With r²SCAN, we obtain for an In atom (neighbours O at 2.11, 2.18, 2.18, 2.22, 2.23 and 2.26 Å; nearest metal Ga at 3.06 Å; 4.13 Å from the defect) at interstitial H (charge 0; as H on metal; nearest metals Zn at 1.7 Å, Zn at 1.9 Å, Zn at 2.7 Å, In at 2.8 Å and Zn at 2.8 Å) in amorphous InGaZnO_x (In/Ga/Zn molar ratio 1/3/2) (remark: a learned potential made the glass; this method's Ga and In couplings were 30 to 70% too small in two measured radicals; the isotropic part lacks core polarization; this form is never the stable one in HSE06) a ¹¹⁵In hyperfine tensor average (A_xx + A_yy + A_zz)/3 of -18.9 MHz, a principal value of A(¹¹⁵In) with the smallest magnitude of -17.5 MHz, an A_mid(¹¹⁵In) (hyperfine principal value of intermediate magnitude) of -19.6 MHz and a strongest principal hyperfine coupling to the indium-115 nucleus of -19.7 MHz.
With r2SCAN-D4//PBE0-D3(BJ), we obtain for the gas-phase reaction [GaH2I]2 → 2 GaH2I (remark: not checked against measurements) a dissociation enthalpy at 298 K of 97.5 kJ/mol.